With PBEsol on HSE06 geometries, we obtain for Sc on Y's site in cubic Y2O3 (Ia-3) (charge +1, spin 1/2, on the Y site with 6 O at a mean 2.28 Å, about C1 symmetry) a total oxygen spin population of 1.03 electrons, a total scandium spin population of -0.01 electrons and a total yttrium spin population of -0.02 electrons.
Calculations on a Ta–Sc defect pair (Ta$_\text{Zr}$–Sc$_\text{Zr}$) in monoclinic ZrO$_{2}$ (charge +1, spin 1/2, about C1 symmetry) with PBEsol on HSE06 geometries yield a total oxygen spin population of 1.05 electrons, a total scandium spin population of -0.01 electrons, a total tantalum spin population of 0.00 electrons and a total zirconium spin population of -0.04 electrons.
With hybrid DFT (HSE06), we obtain for a vanadium substitutional on Ti in rutile TiO$_{2}$ (charge -1, spin 1, about D2h symmetry) a total oxygen spin population of 0.09 electrons, a total titanium spin population of 0.11 electrons and a total vanadium spin population of 1.80 electrons.
With PBEsol on HSE06 geometries, we obtain for a substitutional Tc impurity at the Zn site in B4 ZnO (charge state +2, total spin 1/2, point group approx. Cs) (remark: the ground state is unsure) a total oxygen spin population of 0.18 electrons, a total technetium spin population of 0.81 electrons and a total zinc spin population of 0.01 electrons.
With hybrid DFT (HSE06), we obtain for Tc on Si's site in α-quartz SiO2 (P3221) (charge 0, spin 1/2, about C2 symmetry) (remark: the ground state is unsure) a total oxygen spin population of 0.23 electrons, a total silicon spin population of 0.02 electrons and a total technetium spin population of 0.76 electrons.
With DD-PBE0 on HSE06 geometries, we obtain for an O–Te defect pair (O$_\text{i}$–Te$_\text{Si}$) in Si (charge +1, spin 1/2, about Cs symmetry) (remark: probably depends on the cell's size) a total oxygen spin population of 0.01 electrons, a total silicon spin population of 0.97 electrons and a total tellurium spin population of 0.02 electrons.
Calculations on a Tc substitutional on Sn (Tc$_\text{Sn}$) in rutile SnO$_{2}$ (P4$_{2}$/mnm) (charge +2, spin 1/2, about D2h symmetry) with DD-PBE0 on HSE06 geometries yield a total oxygen spin population of 0.11 electrons, a total tin spin population of 0.05 electrons and a total technetium spin population of 0.84 electrons.
With r²SCAN on HSE06 geometries, we obtain for P on Si's site next to Y on Zr's site in ZrSiO4 (I41/amd) (charge +1, spin 1/2, about Cs symmetry) a total oxygen spin population of 1.06 electrons, a total phosphorus spin population of 0.00 electrons, a total silicon spin population of -0.03 electrons, a total yttrium spin population of 0.00 electrons and a total zirconium spin population of -0.03 electrons.